When Na2Ni7O14 (space group P-1) (transition: Néel) is calculated with r2SCAN+U fit to orders, the Curie-Weiss temperature from energy mapping is -16 K.